First-principles data

Task: estimate the vdW-DF2 result for monoclinic Mg3InHf4Co6 in #6.
Answer: formation enthalpy -0.18 eV/atom